Calculations on a sheet of NbSe2Cl2 (+2% uniaxial strain in its plane, at right angles to a shortest lattice vector) with HSE12 yield a conduction band minimum below the vacuum level of 3.7 eV.

With DFT (PBEsol), we obtain for Ba3Mg3In2Ga (P-62m, hexagonal) (+2% biaxial strain in the (11-20) plane) a density of states N(E) averaged over approximately EF ± 0.2 eV of 0.850 states/eV per atom, a strain-induced change in total energy of 3.518 meV/atom and a mean in-plane stress (negative in compression) of 0.917 GPa.